{"formula": "amorphous form of InGaZnO4", "case": "O atom (bonded to 2 Ga and 2 Zn; 3.98 Å from the defect) at interstitial H (charge -1; as a hydroxyl; nearest metals Zn at 2.1 Å, Ga at 2.4 Å, In at 2.5 Å, Zn at 2.6 Å and Zn at 2.7 Å)", "xc": "HSE06 on r²SCAN geometries", "remark": "such values missed their lab check; a learned potential made the glass; metals trap two of the electrons, and in HSE06 such forms are almost never as stable as charge +1; includes a lasting rearrangement of the glass", "¹⁷O quadrupolar coupling constant C_Q [MHz]": 2.25}